Simulation summary

Q: What does DFT (r2SCAN) give for Si: the Si(001) surface with 1 P and 2 H added, and 2 Si removed, structure 76574b?
A: The relative energy (starting structure = 0) is -0.27 eV.